Calculated properties

1. O interstitial near the amorphous HfO2/amorphous In2O3 interface, 2.9 Å deep in a-In2O3 from interface 2, 1 Hf + 2 In bonded in charge state +1, 4 In bonded in charge state -2: DFT-r2SCAN (remark: one site in one model; the glass itself may hold the carrier; the defect moves or rebonds away from this site; the same calculation in HSE06 missed its lab check) ε(+2/0) − E_VBM, a-In2O3 0.52 eV